Computed values

Crystal & Space group & Theory & Computed E_g (direct) [eV] \\
\hline
monoclinic C6H6NBr & P21/m & r2SCAN+rVV10 & 3.97 \\